Calculated properties

formula & space group & case & functional & result \\
\hline
Cu2InO4 & I41/a, No. 88 & - & HSE06 & theoretical band gap 0.00 eV \\
Sc2NiAs & Amm2 & -1% biaxial strain in the (001) plane & HSE06 & wavenumber of the lowest-lying optical phonon at the Brillouin zone centre (negative if imaginary) 138.6 1/cm \\
Ta2TiVSi4 & Pmm2 & - & HSE06 & theoretical band gap 0.00 eV \\
RbZn4P2Bi & R-3m, No. 166 & - & PET-MAD-S 1.6 (machine-learned potential) & B_0 47 GPa \\
In4NP2As & P-4m2, No. 115 & - & GFN1-xTB (tight binding) & B_0 64 GPa \\
InAlPSb & Cm, No. 8 & - & r2SCAN & formation energy from the elements -0.35 eV atom⁻¹ \\
KLiO & F-43m, No. 216 & - & r2SCAN & average electron effective mass 0.47 mₑ \\
NbAuAl2 & P4/mmm, No. 123 & under biaxial strain of -2% in the (100) plane & r2SCAN & mean density of states in a window of roughly ±0.2 eV centred on E_F 0.317 states/eV per atom; ⟨v_F⟩ 5.207 10⁵ m/s; strain energy 10.21 meV/atom; direction-averaged in-plane stress σ_ip (positive for tension) -5.110 GPa \\